Simulation summary

Calculations on MoF6 adsorbed on AlN(0001), with NH2 on three in four of the top Al atoms and NH3 on the rest (1.00 nm² cell, gas at 10 Pa) with transition-state theory on rev-vdW-DF2//r²SCAN+rVV10 (remark: not checked against measurements; includes a surface proton's move; the polar slab has an unscreened field) yield a log10 of the equilibrium fractional coverage by the intact molecule, ignoring reactions (250 °C) of -5.0.